First-principles data

1. AlBNSb (R3m): LAK (remark: doubtful: it includes the strain energy of another functional's geometry) formation energy 0.15 eV per atom
2. t-PtBi2: DFT (r2SCAN) formation energy -0.22 eV per atom
3. GeNiSi (F-43m, no. 216): DFT-PBEsol formation energy -0.30 eV per atom
4. CsAgO (I4/mmm), started as I4/mmm: DFT-PBEsol formation energy -0.82 eV per atom